TASK on r2SCAN geometries gives N-substituted ZnSe (F-43m, Se-site dopant fraction 6.25%, dopant concentration 1.4×10²¹ cm⁻³) (regularly spaced neutral dopants, constrained to the pristine r2SCAN cell, no SO coupling) (remark: not checked against measurements) a Fermi level below the valence band edge (undoped host with as many holes in jellium) of 0.226 eV.
LAK on r2SCAN geometries predicts that heavily doped GaSb (F-43m) with 1.56% substitution of Ga by Zn ([Zn] = 2.7×10²⁰ cm⁻³) (neutral dopants in a periodic supercell, lattice constants fixed at the undoped r2SCAN+rVV10 values, without SOC) (remark: not checked against measurements) has a Fermi level below the valence band edge (undoped host with as many holes in jellium) of 0.164 eV.
TASK on r2SCAN geometries gives ZnSe (F-43m) with As on 3.12% of the Se sites (6.9×10²⁰ cm⁻³) (periodic array of neutral dopants, at the undoped r2SCAN lattice, no spin-orbit coupling) (remark: not checked against measurements) a Fermi level below the valence band edge (undoped host with as many holes in jellium) of 0.145 eV.
TASK on r2SCAN geometries gives heavily doped InSb (F-43m) with 6.25% substitution of In by Cd ([Cd] = 9.0×10²⁰ cm⁻³) (neutral dopants in a periodic supercell, lattice constants fixed at the undoped r2SCAN+rVV10 values, without SOC) (remark: not checked against measurements) a Fermi level below the valence band edge (undoped host with as many holes in jellium) of 0.322 eV.
LAK on r2SCAN geometries gives substitutional Si_(1−x)Be_x (Fd-3m, x = 3.12%, [Be] = 1.5×10²¹ cm⁻³) (regularly spaced neutral dopants, constrained to the pristine r2SCAN cell, no SO coupling) (remark: not checked against measurements; the band is ill-defined at some k-points; the Fermi level is uncertain) a Fermi level below the valence band edge of 0.620 eV and a Fermi level below the conduction band edge of 1.602 eV.
r²SCAN gives Mg-substituted BAs (F-43m, B-site dopant fraction 3.12%, dopant concentration 1.1×10²¹ cm⁻³) (regularly spaced neutral dopants, constrained to the pristine r2SCAN cell, no SO coupling) (remark: not checked against measurements) a Fermi level below the valence band edge (undoped host with as many holes in jellium) of 0.390 eV.
TASK on r2SCAN geometries gives heavily doped InP (F-43m) with 3.12% substitution of In by Ca ([Ca] = 6.1×10²⁰ cm⁻³) (neutral dopants in a periodic supercell, lattice constants fixed at the undoped r2SCAN+rVV10 values, without SOC) (remark: not checked against measurements) a Fermi level below the valence band edge (undoped host with as many holes in rigid bands) of 0.183 eV and a density of states at the Fermi level (undoped host with as many holes in rigid bands) of 5.1e+21 per eV per cm³.
TASK on r2SCAN geometries predicts that P-4m2 Si3Ge with 7.5×10²⁰ Tl atoms/cm³ occupying 6.25% of the Ge positions (ordered alloy phase, periodic dopants in the neutral charge state, undoped r2SCAN lattice vectors, spin-orbit effects omitted) (remark: not checked against measurements) has a Fermi level below the valence band edge of 0.283 eV and a Fermi level below the conduction band edge of 0.868 eV.
r²SCAN gives heavily doped CdTe (F-43m) with 6.25% substitution of Te by Sb ([Sb] = 9.0×10²⁰ cm⁻³) (neutral dopants in a periodic supercell, lattice constants fixed at the undoped r2SCAN+rVV10 values, without SOC) (remark: not checked against measurements) a Fermi level below the valence band edge of 0.152 eV and a Fermi level below the conduction band edge of 1.250 eV.
HSE06 on r2SCAN geometries predicts that GaAlAs2 (P-4m2) containing 1.4×10²¹ Be atoms/cm³ in place of 12.5% of the Ga atoms (ordered alloy phase, periodic dopants in the neutral charge state, undoped r2SCAN lattice vectors, spin-orbit effects omitted) (remark: not checked against measurements) has a Fermi level below the valence band edge of 0.289 eV and a Fermi level below the conduction band edge of 2.159 eV.
LAK on r2SCAN geometries predicts that P-4m2 GaAlAs2 with 6.8×10²⁰ Zn atoms/cm³ occupying 6.25% of the Ga positions (ordered alloy phase, periodic dopants in the neutral charge state, undoped r2SCAN lattice vectors, spin-orbit effects omitted) (remark: not checked against measurements) has a Fermi level below the valence band edge (undoped host with as many holes in jellium) of 0.185 eV.
r²SCAN predicts that heavily doped GaP (F-43m) with 1.56% substitution of P by Ge ([Ge] = 3.9×10²⁰ cm⁻³) (regularly spaced neutral dopants, constrained to the pristine r2SCAN cell, no SO coupling) (remark: not checked against measurements) has a Fermi level below the valence band edge of 0.126 eV and a Fermi level below the conduction band edge of 1.854 eV.
LAK on r2SCAN geometries gives Zn-substituted BAs (F-43m, B-site dopant fraction 6.25%, dopant concentration 2.3×10²¹ cm⁻³) (regularly spaced neutral dopants, constrained to the pristine r2SCAN cell, no SO coupling) (remark: not checked against measurements) a Fermi level below the valence band edge (undoped host with as many holes in jellium) of 0.587 eV.
LAK on r2SCAN geometries gives heavily doped InSb (F-43m) with 3.12% substitution of Sb by Sn ([Sn] = 4.5×10²⁰ cm⁻³) (neutral dopants in a periodic supercell, lattice constants fixed at the undoped r2SCAN+rVV10 values, without SOC) (remark: not checked against measurements) a Fermi level below the valence band edge of 0.188 eV and a Fermi level below the conduction band edge of 0.501 eV.
r²SCAN gives GaAs (F-43m) with Hg on 6.25% of the Ga sites (1.4×10²¹ cm⁻³) (periodic array of neutral dopants, at the undoped r2SCAN lattice, no spin-orbit coupling) (remark: not checked against measurements) a Fermi level below the valence band edge of 0.301 eV and a Fermi level below the conduction band edge of 1.087 eV.
r²SCAN predicts that substitutionally C-doped InAlP2 (P-4m2, 6.25% of P sites, 1.4×10²¹ cm⁻³) (ordered alloy phase, periodic dopants in the neutral charge state, undoped r2SCAN lattice vectors, spin-orbit effects omitted) (remark: not checked against measurements) has a Fermi level below the valence band edge (undoped host with as many holes in jellium) of 0.293 eV.